Calculated properties

Crystal; Space group; Method; Result
FeHf₂Ni; P4/mmm; r2SCAN meta-GGA; "Hf-projected spin moment magnitude from a calculation with spin-orbit coupling 0.18 Bohr magnetons; Fe-projected spin moment magnitude from a calculation with spin-orbit coupling 1.53 Bohr magnetons; Ni-projected spin moment magnitude from a calculation with spin-orbit coupling 0.21 Bohr magnetons; net μ_spin (SOC) 0.96 μB per formula unit"
Cl₆MnNaTl₂; I4/m; r²SCAN+U+rVV10; "Mn-projected spin moment magnitude from a calculation with spin-orbit coupling 3.74 Bohr magnetons; net μ_spin (SOC) 4.00 μB per formula unit"